Simulation summary

compound & system & functional & remark & harmonic frequency shift on replacing the defect's hydrogen with deuterium [cm⁻¹] & harmonic frequency ratio r = ω(H)/ω(D) for deuterium substitution of the defect's hydrogen & ²⁸Si→³⁰Si isotope shift of the harmonic frequency for one Si atom 1.49 Å from the defect's H [cm⁻¹] \\
\hline
Si-I & defect pair of a hydrogen interstitial and substitutional zinc, charge 0, C1 but nearly Cs symmetry, local vibrational mode: the highest of 2, mainly a stretch of Si-H & r²SCAN & a nearby empty level may soften the modes too much; rough, as the stretch pulls hard on its neighbours & -651.6 & 1.399 & -1.6 \\